DFT (r2SCAN) predicts that HfInPd (P-62m, No. 189) has a real permittivity ε′ at 633 nm of 8.4 and an imaginary part of the dielectric constant at a wavelength of 633 nm of 25.

r2SCAN+rVV10 predicts that H2Se2Ti (C2/m, No. 12) has a real permittivity ε′ at 633 nm of 0.28 and an imaginary part of the dielectric constant at a wavelength of 633 nm of 4.3.

DFT (r2SCAN) predicts that Hf4C3P (R-3m) has a real permittivity ε′ at 633 nm of 3.8 and an imaginary part of the dielectric constant at a wavelength of 633 nm of 12.

DFT (r2SCAN) gives C4NTi4W (R-3m, No. 166) a real permittivity ε′ at 633 nm of 2.6 and an imaginary part of the dielectric constant at a wavelength of 633 nm of 8.8.

DFT (r2SCAN) gives Mg8Rh (I4/mmm, No. 139) a real permittivity ε′ at 633 nm of -20 and an imaginary part of the dielectric constant at a wavelength of 633 nm of 27.

DFT (r2SCAN) predicts that GaN4Zr6 (Cmcm, No. 63) has a real permittivity ε′ at 633 nm of -4.5 and an imaginary part of the dielectric constant at a wavelength of 633 nm of 17.

DFT (r2SCAN) gives ordered Ba0.5Ca0.5MgSn (P-3m1, No. 164) a real permittivity ε′ at 633 nm of 10 and an imaginary part of the dielectric constant at a wavelength of 633 nm of 22.

DFT (r2SCAN) predicts that PdPtSi (P-62m, No. 189) has a real permittivity ε′ at 633 nm of -6.1 and an imaginary part of the dielectric constant at a wavelength of 633 nm of 25.

DFT (r2SCAN) gives MgNScTi2 (P4/mmm, No. 123) a real permittivity ε′ at 633 nm of 2.4 and an imaginary part of the dielectric constant at a wavelength of 633 nm of 19.

DFT (r2SCAN) predicts that CaGaSi (P6_3/mmc, No. 194) has a real permittivity ε′ at 633 nm of 9.0 and an imaginary part of the dielectric constant at a wavelength of 633 nm of 6.1.

DFT (r2SCAN) predicts that Al2Ga4Zn3 (P3m1, No. 156) has a real permittivity ε′ at 633 nm of -57 and an imaginary part of the dielectric constant at a wavelength of 633 nm of 18.

DFT (r2SCAN) predicts that Ba2GaGePt6 (R-3m, No. 166) has a real permittivity ε′ at 633 nm of 2.1 and an imaginary part of the dielectric constant at a wavelength of 633 nm of 17.

DFT (r2SCAN) gives CaPd8 (I4/mmm, No. 139) a real permittivity ε′ at 633 nm of -9.7 and an imaginary part of the dielectric constant at a wavelength of 633 nm of 18.

DFT (r2SCAN) predicts that InZr7 (Fm-3m, No. 225) has a real permittivity ε′ at 633 nm of -5.5 and an imaginary part of the dielectric constant at a wavelength of 633 nm of 13.

DFT (r2SCAN) gives Cu5Ge3La2 (Ibam, No. 72) a real permittivity ε′ at 633 nm of -2.0 and an imaginary part of the dielectric constant at a wavelength of 633 nm of 11.

DFT (r2SCAN) gives Ag5In2O6 (P-31m, No. 162) a real permittivity ε′ at 633 nm of 5.7 and an imaginary part of the dielectric constant at a wavelength of 633 nm of 2.3.